Simulation summary

SevenNet-l3i5 (machine-learned potential) gives a neutral Zn antisite on the Pd site (site 2 of 2) in ZrPd₆Zn (space group P4/mmm) (32-atom simulation cell, with respect to the elemental phases) a defect formation energy of -0.19 eV.
SG4 predicts that a neutral S antisite on the As site (site 1 of 2) in Sc₆As₃PS₂ (space group C2/m) (36-atom simulation cell, with respect to the elemental phases) (remark: doubtful: it includes the strain energy of another functional's geometry) has a defect formation energy of -1.04 eV.
PET-OMAD-S (machine-learned potential) predicts that a neutral Zr-site vacancy (6-fold site) in Zr₃C₂ (space group R-3m) (carbon-rich, 35 atoms/cell) has a defect formation energy of 5.88 eV.
PET-OMat-S (machine-learned potential) predicts that a neutral Ti vacancy in Sc4TiN5 (space group I4/mmm) (50-atom cell, from the pure elements) has a defect formation energy of 4.16 eV.